Computed values

With r²SCAN+rVV10, we obtain for a neutral Ge vacancy defect in tungsten digermanide (space group I4/mmm, #139) (27-atom cell) a density of states within about 0.4 eV of the Fermi level of 0.351 states/eV per atom.

With PBEsol, we obtain for Ge on the Sb site (next to 1 B) in ordered In₁.₅Al₀.₅BSb₃ (space group P2, #3) (1 in 12) (remark: doubtful) a density of states within about 0.4 eV of the Fermi level of 0.180 states/eV per atom.

With WC, we obtain for Li2CdPd (space group Fm-3m) a density of states within about 0.4 eV of the Fermi level of 0.316 states/eV per atom.

Calculations on PtSSe (space group P3̄m1, #164) with PBE+D3(BJ) yield a density of states within about 0.4 eV of the Fermi level of 0.199 states/eV per atom.